DFT results

r2SCAN gives HfN2Y (R-3m) an average volume per atom of 12.9 Å³ per atom.
SCAN+rVV10 predicts that a sheet of HfSn3S5Se3 (Pm) (1 layer) has a CBM depth below vacuum of 5.71 eV.
r2SCAN predicts that FeTa (Pm-3m) has a lattice constant a of 3.062 angstrom.
HLE16 predicts that a neutral missing oxygen atom (1-fold site) in CdO3V (Pnma) (simulation box of 40 atoms) has a total spin moment per cell of 9.998 μ_B and a maximum spin magnetic moment on a single atom of 2.122 μ_B.
mBEEF gives Al5Co2 (P63/mmc) a DOS near EF (about ±0.4 eV) of 0.259 states/eV per atom.
PBEsol predicts that a substitutional gallium impurity at the germanium site (site 2 of 3) in Ge6Mn6Zr (P6/mmm) (Ga doping level: 5.56%) has a lattice constant a of 5.042 angstrom, a c-axis lattice parameter of 8.027 angstrom, an average of the 6 shortest interatomic distances from the doping site of 2.506 angstrom and a volumetric strain based on volume per atom of -0.008 %.
HSE06 predicts that a substitutional gallium impurity at the aluminum site in Al2BiO8Sb (Cmmm) (sublattice concentration 1/4) (remark: doubtful) has a theoretical maximum gap around the Fermi energy of 1.984 eV.
r2SCAN gives Nb2RuTa2(110) (I4/mmm) (4.5 Å thick layer) an average nearest-neighbor distance of 2.603 angstrom, a film thickness (nucleus to nucleus) of 2.249 angstrom and a shortest interatomic contact of 2.522 angstrom.
r2SCAN+rVV10 predicts that K3Na3Pt3SbTe5 (Cm) (middle dopant–dopant configuration) has a total spin moment per cell of 2 μ_B and a maximum spin magnetic moment on a single atom of 0.247 μ_B.
PET-OMAD-S (machine-learned potential) gives Ga5Rh2 (C2/c) a wavenumber of the lowest-lying optical phonon at the Brillouin zone centre (negative if imaginary) of 58.47 cm-1.
r2SCAN predicts that a substitutional boron impurity at the nitrogen site (site 1 of 2) in CN3Ti8 (P-4m2) (sublattice concentration 1/6) has a DOS near EF (about ±0.4 eV) of 0.565 states/eV per atom.
r2SCAN predicts that CuMn3O4 (Fmmm) has a ΔEf of -1.53 eV per atom.
r2SCANh predicts that BiMnNbO5 (P1) has a theoretical maximum gap around the Fermi energy of 3.515 eV, a theoretical energy of the lowest unoccupied state relative to the highest occupied state of 3.515 eV and a maximum spin magnetic moment on a single atom of 4.376 μ_B.
EAM (force field) gives Ag2Cu3Pt (Pmmm) a wavenumber of the lowest-lying optical phonon at the Brillouin zone centre (negative if imaginary) of 46.92 cm-1.
PBEsol predicts that a neutral Sc-on-Ga antisite in Sc2Rh4ZnGa (P4/mmm) (32-atom cell, from the pure elements) has a defect formation energy of 0.02 eV.
HSE06 predicts that a substitutional phosphorus impurity at the arsenic site (site 5 of 7) in As7Ga6In (Cm) (sublattice concentration 1/21) has a theoretical maximum gap around the Fermi energy of 0.941 eV and a theoretical energy of the lowest unoccupied state relative to the highest occupied state of 0.941 eV.